Compound	Case	Theory	Remark	Mean tilt of the tails from the surface normal [degrees]
(100) face of bare copper	ordered monolayer of the phosphonic acid C6H2F5O3P (R-PO(OH)2 → RPO3H* + ½ H2, R = pentafluorophenyl), molecules packed at 3.16 per nm², 2 to a cell	rev-vdW-DF2	this kind of calculation missed its lab check; such tilts were far too large	17
bare Pt(111)	ordered monolayer of the alkyne C20H38 (R-C≡CH → RCC* + ½ H2, R = octadecyl), 4.28 molecules per nm², 2 per cell	rev-vdW-DF2	this kind of calculation missed its lab check; such tilts were far too large; includes a rearrangement of the surface	40